First-principles data

Crystal, Symmetry, System, Functional, Remark, Result
diamond (carbon), -, "O on a lattice site paired with S on a lattice site, charge +2, atom: S with 3 C at 1.68 Å and 1 O at 2.17 Å, part of the defect", HSE06 ΔSCF on r²SCAN geometries, "such values missed their lab check, which had only other elements; one k-point can split like atoms by about 0.3 eV", S 2p XPS chemical shift vs. S on the C site (q = +2) -2.83 eV
gallium monophosphide, -, "S dopant on a P site paired with a Zn dopant on a Ga site, charge 0, atom: S with 3 Ga at 2.40 to 2.41 Å and 1 Zn at 2.49 Å, part of the defect", PBEsol ΔSCF on r²SCAN geometries, "such values missed their lab check, which had only other elements; one k-point can split like atoms by about 0.3 eV", S 2p XPS chemical shift vs. S on the P site (q = +1) -0.46 eV
gallium monoarsenide, -, "S dopant on an As site paired with a vacancy on the Ga sublattice, charge -2, atom: S with 3 Ga at 2.37 Å, part of the defect", PBEsol ΔSCF on r²SCAN geometries, "such values missed their lab check, which had only other elements; one k-point can split like atoms by about 0.3 eV", S 2p XPS chemical shift vs. S on the As site (q = +1) -1.15 eV
monoclinic HfO2, P21/c, "S on O's site next to W on Hf's site, charge +2, on the O site with 3 Hf at 2.04 to 2.14 Å, atom: S with 1 W at 2.28 Å, 4 Hf at 2.43 to 3.21 Å and 7 O at 2.60 to 2.92 Å, part of the defect", r²SCAN ΔSCF, "such values missed their lab check, which had only other elements", S 2p XPS chemical shift vs. S on the O site (q = 0) 1.03 eV; initial-state contribution to the S 2p core-level shift relative to substitutional S on the O site in charge state 0 1.24 eV; S 2p XPS shift due to final-state effects (referenced to sulfur substituting for oxygen in the 0 charge state) -0.21 eV
zinc-blende ZnS, F-43m, "antisite S on the Zn sublattice, charge +2, atom: S with 2 S at 1.99 to 2.13 Å, part of the defect", r²SCAN ΔSCF, "such values missed their lab check, which had only other elements", "S 2p core-electron binding energy shift (ΔCEBE) relative to the pristine lattice 2.50 eV; S 2p BE shift due to initial-state effects, relative to the perfect lattice 2.52 eV; final-state relaxation contribution to the S 2p BE shift from the perfect-lattice value -0.02 eV"
tungstenite (tungsten(IV) sulfide), P6_3/mmc, "Nb dopant on a W site paired with a vacancy on the S sublattice, 2H polytype, at the measured lattice, charge -1, atom: S with 2 W at 2.37 Å and 1 Nb at 2.42 Å, 2.4 Å from the defect", PBEsol ΔSCF on r²SCAN geometries, "such values missed their lab check, which had only other elements", S 2p core-electron binding energy shift (ΔCEBE) relative to the pristine lattice -0.81 eV
β-gallium sesquioxide, C2/m, "S dopant on an O site, charge +4, on the O site with 3 Ga at 1.84 to 1.94 Å, atom: S with 2 O at 1.58 to 1.59 Å and 2 Ga at 2.39 to 2.40 Å, part of the defect", HSE06 ΔSCF on r²SCAN geometries, "such values missed their lab check, which had only other elements; metastable, as the same atoms form a lower defect", S 2p XPS chemical shift vs. S on the O site (q = 0) 6.34 eV
germanium, -, "S on a lattice site paired with a F interstitial defect, at the measured lattice, charge -1, atom: S with 2 Ge at 2.28 Å and 1 F at 2.78 Å, part of the defect", r²SCAN ΔSCF, "such values missed their lab check, which had only other elements; one k-point can split like atoms by about 0.3 eV", S 2p XPS chemical shift vs. S on the Ge site (q = 0) -1.00 eV; initial-state contribution to the S 2p core-level shift relative to substitutional S on the Ge site in charge state 0 -1.14 eV; S 2p XPS shift due to final-state effects (referenced to sulfur substituting for germanium in the 0 charge state) 0.14 eV
zinc-blende boron nitride, -, "Mg dopant on a B site paired with a S dopant on a N site, charge 0, atom: S with 3 B at 1.78 Å and 1 Mg at 2.16 Å, part of the defect", HSE06 ΔSCF on r²SCAN geometries, "such values missed their lab check, which had only other elements", S 2p XPS chemical shift vs. S on the N site (q = +1) -1.81 eV
4H-SiC, P63mc, "S on C's site next to Si on C's site, 4H polytype, charge +2, on the C site with 4 Si at 1.89 Å, atom: S with 4 Si at 2.16 to 2.21 Å, part of the defect", HSE06 ΔSCF on r²SCAN geometries, "such values missed their lab check, which had only other elements", S 2p XPS chemical shift vs. S on the C site (q = +2) -0.08 eV